{"compound": "CoLi₂O₂", "space_group": "I4₁/acd", "method": "r²SCAN+U", "calculated density [g cm⁻³]": 3.57, "formation energy ΔE_cp relative to the most competing phases [meV per atom]": 23}
{"compound": "Ce2Mn3CoB12", "space_group": "Pmm2", "method": "HSE06", "computed electronic band gap [eV]": 0.00}
{"compound": "B₂Ru₃Ti", "space_group": "Pnma", "method": "r2SCAN", "calculated density [g cm⁻³]": 9.23, "formation energy ΔE_cp relative to the most competing phases [meV per atom]": 40, "energy of cohesion [eV per atom]": 6.51, "DOS(E_F) [per eV per atom]": 0.52}
{"compound": "Ag₂HfIrO₅", "space_group": "C2/m", "method": "r2SCAN", "V/N [Å³/atom]": 15.6}
{"compound": "HfO₇Ta₂", "space_group": "C2/c", "method": "r2SCAN", "calculated density [g cm⁻³]": 8.89, "formation energy ΔE_cp relative to the most competing phases [meV per atom]": 11, "energy of cohesion [eV per atom]": 7.51}
{"compound": "CuNiF8", "space_group": "C2/c", "method": "r2SCAN", "calculated density [g cm⁻³]": 4.07, "formation energy ΔE_cp relative to the most competing phases [meV per atom]": 76, "energy of cohesion [eV per atom]": 2.94}
{"compound": "Au₄O₆S₂Se₆", "space_group": "P1̄", "method": "r²SCAN+rVV10", "calculated density [g cm⁻³]": 6.31, "formation energy ΔE_cp relative to the most competing phases [meV per atom]": 28, "energy of cohesion [eV per atom]": 3.57}
{"compound": "Co7Pt2B", "space_group": "Cmcm", "method": "r2SCAN", "V/N [Å³/atom]": 11.4}
{"compound": "Rb₃K₄Mg₈Ga₈(NO)F₄₈·H₂O(11̄0) surface", "space_group": "P1", "method": "r2SCAN", "remark": "may be polar", "surface energy per unit area [J/m^2]": 0.55}
{"compound": "Mn6Co3Sn7", "space_group": "R-3m", "method": "r2SCAN", "computed electronic band gap [eV]": 0.00}
{"compound": "F₈GeIr", "space_group": "Pc", "method": "r²SCAN+rVV10", "remark": "the magnetic order is undecided", "highest magnetic moment on any atom [μB]": 0.45, "net magnetization [T]": 0.10, "ferromagnetic stabilization energy relative to the lowest competing magnetic order [meV per magnetic atom]": 0.0}
{"compound": "HoCrTeO6", "space_group": "P-31c", "method": "r²SCAN+U", "remark": "4f levels left out", "computed minimum direct band gap [eV]": 3.37}
{"compound": "Fe₆MnNi", "space_group": "P6̄m2", "system": "double counting: fixed, bands: r2scan, kelvin: 600", "method": "r²SCAN+DMFT at 600 K with a fixed double counting, paramagnetic", "DMFT spectral gap in the paramagnetic state [eV]": 0.0, "largest long-lived local moment along one axis in paramagnetic DMFT [μB]": 1.66, "maximum DMFT instantaneous local moment √⟨m_z²⟩ [μB]": 2.66}
{"compound": "AuBiCeO₆Sr", "space_group": "Pm", "method": "r2SCAN", "remark": "with spin-orbit coupling", "formation energy ΔE_cp relative to the most competing phases [meV per atom]": 83}
{"compound": "Tl2In2Se3", "space_group": "P21/c", "system": "(011) surface", "method": "r²SCAN+rVV10", "surface energy per unit area [J/m^2]": 0.50}
{"compound": "NaMn3CrSe5", "space_group": "Ama2", "method": "r2SCAN", "calculated density [g cm⁻³]": 5.26, "formation energy ΔE_cp relative to the most competing phases [meV per atom]": 59, "energy of cohesion [eV per atom]": 3.64}